Simulation summary

1. NaLiWCl6 (space group P-31c): r2SCAN+U first-neighbor distance r(W–Cl) 2.40 Å, first-neighbor distance r(Li–Cl) 2.56 Å, first-neighbor distance r(Na–Cl) 2.81 Å
2. monoclinic La3Ag7Si4 (space group #12): r2SCAN interband contribution to ε_2 at 0.5 eV 53, interband contribution to ε_2 at 0.75 eV 34, interband contribution to ε_2 at 1 eV 26, interband contribution to ε_2 at 1.25 eV 23, interband contribution to ε_2 at 1.5 eV 23, interband contribution to ε_2 at 2 eV 20
3. hexagonal Na3Sr3AlAs4 (space group #186): r2SCAN+rVV10 absolute value of the nuclear quadrupole coupling constant of strontium 23.3 MHz, highest pure quadrupole resonance frequency of strontium 3.69 MHz, principal component of the electric field gradient at the aluminum site 0.90 ×10²¹ V/m², EFG asymmetry parameter η at the Al site 0.00, absolute value of the nuclear quadrupole coupling constant of aluminum 3.20 MHz, highest pure quadrupole resonance frequency of aluminum 0.959 MHz
4. orthorhombic BaCu2HfSe4 (space group #23): r2SCAN+rVV10 absolute value of the nuclear quadrupole coupling constant of copper 38.5 MHz, highest pure quadrupole resonance frequency of copper 19.3 MHz, principal component of the electric field gradient at the hafnium site 6.25 ×10²¹ V/m², EFG asymmetry parameter η at the Hf site 0.88, absolute value of the nuclear quadrupole coupling constant of hafnium 510 MHz, highest pure quadrupole resonance frequency of hafnium 100 MHz
5. hexagonal Ba2Cu6P3 (space group #189): r2SCAN calculated energy band gap 0.00 eV
6. orthorhombic LaCuGa2 (space group #63): r2SCAN average QTAIM atomic volume of La 21.8 Å3, average QTAIM atomic volume of Cu 17.2 Å3, average QTAIM atomic volume of Ga 19.8 Å3
7. K2Au2SnS4 (space group P-1): r2SCAN+rVV10 B/G ratio 2.39, longitudinal sound velocity 2.67 km/s, speed of sound (transverse waves) 1.38 km/s, Debye velocity 1.55 km/s, Θ_D 155 K, lower limit of lattice thermal conductivity 0.34 W/(m·K)
8. rhombohedral MgCu4Si2 (space group #166): r2SCAN number of 3d electrons per copper atom in filled states 9.7, barycentre of the filled part of the Cu 3d band referenced to the Fermi energy -3.64 eV, number of 3p electrons per silicon atom in filled states 3.8, barycentre of the filled part of the Si 3p band referenced to the Fermi energy -3.80 eV
9. monoclinic K2Bi(CO3)(PO4) (space group #11): r2SCAN average K Bader charge 0.89 e, average Bi Bader charge 2.03 e, average C Bader charge 2.35 e, average P Bader charge 3.85 e, average O Bader charge -1.43 e
10. LiMg2HgF8 (space group Cmmm): r2SCAN effective mass of electrons 11.00 m0
11. monoclinic Y6CuS5 (space group #12): r2SCAN color coordinate L* 77, a* coordinate in CIELAB color space -1, b* (CIELAB color) 23, CIELAB chroma C* 23
12. monoclinic Sc2Mo4In3C3 (space group #15): r2SCAN Fermi-level density of states 0.51 per eV per atom
13. BaFe(SO4)2 (space group P-1): r2SCAN+U elastic tensor component C44 34.7 GPa, elastic tensor component C55 33.3 GPa, elastic tensor component C66 32.1 GPa, elastic tensor component C14 -3.2 GPa, elastic tensor component C15 -6.4 GPa, elastic tensor component C16 2.3 GPa
14. orthorhombic Ca2LaPt (space group #62): r2SCAN magnetic moment on the lanthanum atom 0.08 μB
15. monoclinic Ba3In2Sb4 (space group #15): r2SCAN+rVV10 shifted to the HSE06 gap principal index of refraction at λ = 589 nm with vibration direction 42° from c 3.88, refractive index n at 40° from [100] (λ = 589 nm) 4.36, n_b(589 nm) 4.51
16. cubic CaNi4Ag (space group #216): r2SCAN magnetic moment 0.31 μ_B/atom